Simulation summary

Q: What does SCAN give for MgGeAs₂ (magnesium germanium diarsenide) in P3m1, trigonal?
A: The density of states within about 0.2 eV of the Fermi level is 0.194 states/eV per atom and the mean Fermi velocity is 2.684 10⁵ m/s.

Q: What does DFT-PBE give for FeB-type hafnium monosilicide in Pnma, orthorhombic?
A: The density of states within about 0.2 eV of the Fermi level is 0.232 states/eV per atom.

Q: What does DFT-r2SCAN give for PtPdNi₂Si₄ in Pm, monoclinic?
A: The density of states within about 0.2 eV of the Fermi level is 0.245 states/eV per atom.

Q: What does PBE+SOC give for NbMoAs₂ in P6̄m2, hexagonal ([11̄00], [112̄0] shear strain component = +2.4%)?
A: The density of states within about 0.2 eV of the Fermi level is 0.712 states/eV per atom.